First-principles data

Formula  Symmetry  Case  Functional  Remark  Result  experiment
La₃YO₆  R3̄, No. 148  -  SCAN  -  net spin moment 0.00 μB/atom  -
Tm₅TaN₆  C2/m, No. 12  -  r2SCAN+DMFT at 600 K  4f levels left out  proportion of states on the magnetic ions at the poorer edge of the DMFT band gap, defined as 0 if the gap is absent or set by a broad band 0.00 %  -
Pd₄InSi  Pnma, No. 62  (001) face  r2SCAN  -  work function 4.54 eV  -
β-ZrSi  -  -  r2SCAN  -  mass per unit volume 5.62 g cm⁻³; energy above the convex hull of competing phases -103 meV per atom; atomisation energy per atom 6.16 eV atom⁻¹; electronic DOS g(EF) 0.24 per eV per atom  ZrSi (B27 orthorhombic, Pnma): density = 5.56 g/cm³
MnFeGa  P63/mmc  (10-11) surface  r2SCAN  -  surface energy per unit area 1.81 J/m^2  -
ScTi₂N₃  P3̄m1, No. 164  -  PBEsol  -  logarithmic average phonon frequency ω_log 38.5 meV; London magnetic penetration depth of the defect-free crystal 46 nm; ξ0 (clean limit) 164 nm; superconducting gap variation over the Fermi surface 45 %; λ × mean-squared phonon energy 1096 meV²  -
Rb₂TeBr₆  I4/m, No. 87  -  r2SCAN  -  net spin moment 0.00 μB/atom  -
Fe2Ni  P-3m1  (0001) surface  r2SCAN  -  surface energy per unit area 2.25 J/m^2  -
RuN  F-43m  (110) surface  r2SCAN  -  work function 5.11 eV  -
W₂Al  I4/mmm, No. 139  (103) face  r2SCAN  -  surface energy per unit area 2.60 J/m^2  -
Zr₆Pd₇Al₁₆  Fm3̄m, No. 225  (331) face  r2SCAN  -  surface energy per unit area 1.81 J/m^2  -
LiSrAs  Pnma  -  r2SCAN  -  mass per unit volume 4.04 g cm⁻³; energy above the convex hull of competing phases -62 meV per atom; atomisation energy per atom 3.29 eV atom⁻¹  -